{"formula": "gas-phase dissociative ionization e⁻ + SiCl4(NHMe2) → SiCl4⁺ + HNMe2 + 2 e⁻", "xc": "r2SCAN-D4//ωB97X-D3(BJ)", "remark": "not checked against measurements", "thermochemical onset at 0 K [eV]": 11.28}
{"formula": "gas-phase dissociative electron attachment e⁻ + HfCp2Me → HfCp2 + CH3⁻", "xc": "PBE0-D3(BJ)//ωB97X-D3(BJ)", "remark": "not checked against measurements; a ground state's spin is unsure", "thermochemical onset at 0 K [eV]": 3.17}
{"formula": "the gas-phase dissociative ionization e⁻ + CFBrI2 → CBrI2⁺ + F + 2 e⁻", "xc": "B2GP-PLYP-D3(BJ)//ωB97X-D3(BJ)", "remark": "this method's mean absolute error is over its lab check's limit", "thermochemical onset at 0 K [eV]": 11.65}
{"formula": "the gas-phase ion-pair formation e⁻ + BMe2(OMe) → BMe2⁺ + OCH3⁻ + e⁻", "xc": "CCSD(T)//ωB97X-D3(BJ)", "remark": "not checked against measurements", "thermochemical onset at 0 K [eV]": 10.43}